{"formula": "Ca1 Cl8 Mg2 Sn1", "sg": "P2/m", "xc": "r2SCAN+rVV10", "hole mass 2° off [10−1] [m_e]": 0.54, "effective mass of holes in the b direction [m_e]": 1.6, "hole mass 5° off [101] [m_e]": 12}
{"formula": "Cs1 Na1 Po1", "sg": "P4/nmm", "xc": "r2SCAN+rVV10", "hole effective mass in the ab plane [m_e]": 0.98, "m_h* along c [m_e]": 4.1}
{"formula": "Ac1 Al1 O6 W1", "sg": "P-31c", "xc": "r2SCAN meta-GGA", "hole effective mass in the ab plane [m_e]": 1.6, "m_h* along c [m_e]": 1.2}
{"formula": "Ca2Mg2As3", "sg": "C2/m", "xc": "r2SCAN meta-GGA", "effective mass of holes in the b direction [m_e]": 0.22, "hole effective mass at 2° from the c axis [m_e]": 1.1, "effective mass of holes at 2° to the bc-plane normal [m_e]": 3.0}
{"formula": "F1 O3 Pm1 Se1", "sg": "P2_1/m", "xc": "r2SCAN meta-GGA", "m_h* along a [m_e]": 0.99, "out-of-plane hole effective mass (⊥ ab) [m_e]": 3.7, "effective mass of holes in the b direction [m_e]": 11}
{"formula": "Cl5 Ga1 Mn1", "sg": "C2/c", "xc": "r2SCAN+U+rVV10", "hole effective mass at 5° from the c axis [m_e]": 1.6, "effective mass of holes at 5° to the bc-plane normal [m_e]": 9.9, "effective mass of holes in the b direction [m_e]": 12}
{"formula": "O4 Sc4 Se3", "sg": "Amm2", "xc": "r2SCAN meta-GGA", "effective mass of holes in the b direction [m_e]": 0.28, "m_h* along a [m_e]": 0.41, "m_h* along c [m_e]": 1.7}
{"formula": "Br6 Ce1 K1 Na1", "sg": "P4_2nm", "xc": "r2SCAN+rVV10", "hole effective mass in the ab plane [m_e]": 2.3, "m_h* along c [m_e]": 3.2}